Calculated properties

[DFT-LDA] polar orthorhombic Pca2_1 phase of HfO2 with 12.5% of its cations replaced by Al plane by plane in adjacent planes normal to its a axis and 3.12% of its O sites vacant for charge compensation, Hf28Al4O62 cell at its equilibrium lattice parameters: direction-averaged clamped-strain static permittivity = 25.6, long-axis (a) static dielectric constant, strain-clamped = 19.4, b-axis static k value at fixed strain = 24.7, κ along the polar axis c (static, fixed strain) = 32.5
[r2SCAN+rVV10 with PBEsol's Born charges and ε∞] TiO2 (anatase, 12 f.u.) with 2 of the Ti sites occupied by Lu and 1 of the O sites vacant, lowest in energy of the arrangements tried, relaxed to σ_ij = 0, P1 space group, ideal anatase frame with a ≤ b, one domain, fixed-strain response at 0 K (remark: this method missed its lab check): isotropic average of the static dielectric tensor = 34.7, ε_s along a = 48.9, ε_b(0) = 34.1, static ε_r along c = 21.1
[DFT-LDA] t-ZrO2 (space group P42/nmc) co-doped with 12.5% Y and 6.25% Ge on cation sites plus 3.12% compensating V_O per O site, zero stress, one Zr26Y4Ge2O62 special quasirandom structure (SQS) (remark: the same calculation in r2SCAN+rVV10 missed its lab check): direction-averaged clamped-strain static permittivity = 33.5, lowest principal low-frequency permittivity at constant strain, electronic plus ionic = 26.8, middle principal static relative permittivity at fixed strain = 33.5, largest eigenvalue of the static dielectric tensor at fixed strain = 40.2
[DFT-LDA] tetragonal P42/nmc Hf0.5Zr0.5O2 with Ti substituting 6.25% of the cations, zero stress, one Hf15Zr15Ti2O64 special quasirandom structure (SQS) (remark: the same calculation in r2SCAN+rVV10 missed its lab check; the cell is held, and may deform if free; functionals disagree widely): direction-averaged clamped-strain static permittivity = 50.1, lowest principal low-frequency permittivity at constant strain, electronic plus ionic = 20.2, middle principal static relative permittivity at fixed strain = 62.4, largest eigenvalue of the static dielectric tensor at fixed strain = 67.6